First-principles data

Formula  Case  Functional  Remark  Result
the aqueous cleavage of the Si-N bond of Si(OH)3-NH2 (a cluster model of silicon nitride) by water (helped by ethylenediamine)  3 further explicit waters, etchant at 1 mol/L, associative path  r2SCAN-D4/SMD//B3LYP-D4  this method missed its lab check; the change with temperature is unreliable; ωB97M-V's Si-N barriers are far below those from measured etch rates  per-bond log10 TST rate (rate in s⁻¹) for 1 M etchant at T = 80 °C 7.0
aqueous cleavage of the Si-O bond of Si(OSiH3)2(CH3)-OSiH3 (a cluster model of a low-k organosilicate) by HF with acetic acid  3 additional explicit water molecules, 1 M preassociated etchant, associative pathway  r2SCAN-D4/SMD//B3LYP-D4  this method missed its lab check; the change with temperature is unreliable  log10 of the Eyring rate constant per bond (s⁻¹) at 80 °C and 1 M preassociated etchant 1.3
aqueous reaction of OH⁻ and N(CH3)4⁺ with Si(OH)3-NH2 (a model cluster for Si3N4) that breaks the Si–N bond  3 additional explicit water molecules, 1 M preassociated etchant, associative pathway  r2SCAN-D4/SMD//B3LYP-D4  this method missed its lab check; the change with temperature is unreliable; ωB97M-V's Si-N barriers are far below those from measured etch rates  log10 of the Eyring rate constant per bond (s⁻¹) at 80 °C and 1 M preassociated etchant 5.0
reaction of the HF2⁻ anion with SiH(OH)2–GeH3 (model compound for SiGe) that cleaves the Si–Ge linkage in water  explicit solvation by 3 further H2O, 1 mol dm⁻³ etchant, by an associative mechanism  PBE0-D3(BJ)/SMD//B3LYP-D4  this method missed its lab check; the change with temperature is unreliable; ωB97M-V's barriers for Ge and SiGe are far above those from measured etch rates  per-bond log10 TST rate (rate in s⁻¹) for 1 M etchant at T = 80 °C 3.8
SiH(GeH3)(SiH3)-GeH3 + HO2⁻ reaction in aqueous solution (Si–Ge bond oxidation, SiGe cluster model)  microsolvated by 3 additional H2O, c(etchant) = 1 mol/L, oxidation in multiple steps  r2SCAN-D4/SMD//B3LYP-D4  this method missed its lab check; the change with temperature is unreliable; ωB97M-V's barriers for Ge and SiGe are far above those from measured etch rates  per-bond log10 TST rate (rate in s⁻¹) for 1 M etchant at T = 80 °C 6.0
aqueous cleavage of the Si-O bond of SiH3-OSiH3 (a cluster model of hydrogen silsesquioxane) by acid hydrolysis with H3O⁺  explicit solvation by 3 further H2O, 1 mol dm⁻³ etchant, by an associative mechanism  DLPNO-CCSD(T)/CBS//B3LYP-D4 plus ωB97M-V/SMD solvation  this method missed its lab check; the change with temperature is unreliable; probably too high, as the hydronium must stay beside the bond  per-bond log10 TST rate (rate in s⁻¹) for 1 M etchant at T = 80 °C -0.2; per-bond log10 TST rate (rate in s⁻¹) for 1 M etchant at T = 160 °C 0.6
F⁻-induced Si–Si bond scission in the silicon model cluster Si(OH)3–SiH3 in water  1 further explicit water, etchant at 1 mol/L, associative path  r2SCAN-D4/SMD//B3LYP-D4  this method missed its lab check; the change with temperature is unreliable; with so few waters the separated reactants lie too high, so the etchant seems too reactive  per-bond log10 TST rate (rate in s⁻¹) for 1 M etchant at T = 80 °C 9.3
cleavage of the Si–C bond in SiF3-CH3, a molecular model of low-k organosilicate glass, by aqueous HF  explicit solvation by 2 further H2O, 1 mol dm⁻³ etchant, by an associative mechanism  PBE0-D3(BJ)/SMD//B3LYP-D4  this method missed its lab check; the change with temperature is unreliable  per-bond log10 TST rate (rate in s⁻¹) for 1 M etchant at T = 80 °C -9.4